compound & case & method & remark & adsorption energy before reaction (negative if bound) [eV] & reaction energy (from the separated reactants to the product, at the best site found) [eV] \\
\hline
Si$_{0.5}$Ge$_{0.5}$(100)-2×1 capped with one Cl per dimer atom & etch step (*Ge)(*Si)SiCl2 + HCl(g) → (*Si)SiCl3 + *GeH (HCl breaking the Si-Ge back bond; once the site has reacted with 1 HCl), 1.22 nm² slab cell & RPBE//r²SCAN+rVV10 & not checked against measurements; includes the strain of a crowded layer; one random arrangement of the alloy & 0.08 & 0.45 \\